Calculated properties

formula; symmetry; theory; result
tetragonal MgRh3Ga2; P4/mmm, #123; r²SCAN; "interband contribution to ε_2 at 3 eV 12; interband contribution to ε_2 at 5 eV 5.1"
cubic KLi4Pd3F12; Im-3, #204; r²SCAN; atomic volume 11.1 Å3/atom